Computed values

Compound	System	Functional	Remark	Reaction energy before product desorption, relative to the separated reactants [eV]
non-crystalline HfO2 with 6.7 surface OH groups per square nanometer	reaction toluidine → toluidine* (which only swaps a proton with the surface; toluidine = p-toluidine), 1.19 nm² cell	ωB97M-V//r2SCAN+rVV10	not checked against measurements; one patch of a glass that a learned potential made; other bonds change too; the step only swaps a proton, and leaves the molecule whole	-1.66